DFT results

| Crystal | Space group | System | Method | Remark | Result |
|---|---|---|---|---|---|
| Y7In3N2 | I4/mmm | temperature: 300 | r²SCAN | without scattering by electrons; metallic, and in good metals electrons carry most of the heat; the lattice part leaves out scattering by electrons, so may be too high | lattice thermal conductivity in its best direction at 300 K by the Boltzmann equation in r2SCAN 7.47 W/(m K); mean lattice thermal conductivity with one isotope of each element at 300 K by the Boltzmann equation in r2SCAN 5.74 W/(m K); lattice thermal conductivity along a at 300 K by the Boltzmann equation in r2SCAN 7.47 W/(m K); lattice thermal conductivity along b at 300 K by the Boltzmann equation in r2SCAN 7.47 W/(m K); lattice thermal conductivity along c at 300 K by the Boltzmann equation in r2SCAN 2.26 W/(m K) |
| BaGeTeO6 | P312 | temperature: 300 | r²SCAN | - | lattice thermal conductivity in its best direction at 300 K by the Boltzmann equation in r2SCAN 10.12 W/(m K); mean lattice thermal conductivity with one isotope of each element at 300 K by the Boltzmann equation in r2SCAN 8.41 W/(m K); share of the heat-carrying phonons' scattering that is by four-phonon collisions at 300 K by the Boltzmann equation in r2SCAN 5.4 %; free path beyond which half of the heat is carried at 300 K by the Boltzmann equation in r2SCAN 27.3 nm; lattice thermal conductivity along a at 300 K by the Boltzmann equation in r2SCAN 10.12 W/(m K); lattice thermal conductivity along b at 300 K by the Boltzmann equation in r2SCAN 10.12 W/(m K) |
| Sr2NdBiO6 | P21/c | - | r²SCAN | - | lattice thermal conductivity in its best direction at 300 K by the Boltzmann equation in r2SCAN 2.66 W/(m K) |
| Cd4ZnTe5 | I-4 | temperature: 300 | r2SCAN+rVV10 | - | lattice thermal conductivity in its best direction at 300 K by the Boltzmann equation in r2SCAN 4.26 W/(m K); mean lattice thermal conductivity with one isotope of each element at 300 K by the Boltzmann equation in r2SCAN 4.10 W/(m K); share of the heat-carrying phonons' scattering that is by four-phonon collisions at 300 K by the Boltzmann equation in r2SCAN 24.9 %; free path beyond which half of the heat is carried at 300 K by the Boltzmann equation in r2SCAN 167.6 nm; lattice thermal conductivity along a at 300 K by the Boltzmann equation in r2SCAN 4.26 W/(m K); lattice thermal conductivity along b at 300 K by the Boltzmann equation in r2SCAN 4.26 W/(m K) |
| LiZn2GaS4 | I-42m | - | r²SCAN | - | lattice thermal conductivity in its best direction at 300 K by the Boltzmann equation in r2SCAN 16.37 W/(m K) |
| Mg6GeO8 | Fm-3m | - | r²SCAN | - | lattice thermal conductivity in its best direction at 300 K by the Boltzmann equation in r2SCAN 14.85 W/(m K) |
| GeSe2 | Fdd2 | - | r²SCAN | - | lattice thermal conductivity in its best direction at 300 K by the Boltzmann equation in r2SCAN 0.56 W/(m K) |
| Ca3N2 | R-3c | - | r²SCAN | - | lattice thermal conductivity in its best direction at 300 K by the Boltzmann equation in r2SCAN 8.26 W/(m K) |
| ZnBe3Se4 | P-43m | - | r2SCAN+rVV10 | - | lattice thermal conductivity in its best direction at 300 K by the Boltzmann equation in r2SCAN 29.44 W/(m K) |
| Sr3Si2As4 | C2/c | - | r2SCAN+rVV10 | - | lattice thermal conductivity in its best direction at 300 K by the Boltzmann equation in r2SCAN 4.40 W/(m K) |
| orthorhombic ZnAs | - | - | r2SCAN+rVV10 | - | lattice thermal conductivity in its best direction at 300 K by the Boltzmann equation in r2SCAN 3.77 W/(m K) |
| CuCdAlTe3 | C2221 | temperature: 300 | r²SCAN | - | lattice thermal conductivity in its best direction at 300 K by the Boltzmann equation in r2SCAN 4.90 W/(m K); mean lattice thermal conductivity with one isotope of each element at 300 K by the Boltzmann equation in r2SCAN 4.37 W/(m K); share of the heat-carrying phonons' scattering that is by four-phonon collisions at 300 K by the Boltzmann equation in r2SCAN 15.9 %; free path beyond which half of the heat is carried at 300 K by the Boltzmann equation in r2SCAN 125.2 nm; lattice thermal conductivity along a at 300 K by the Boltzmann equation in r2SCAN 3.43 W/(m K); lattice thermal conductivity along b at 300 K by the Boltzmann equation in r2SCAN 4.62 W/(m K) |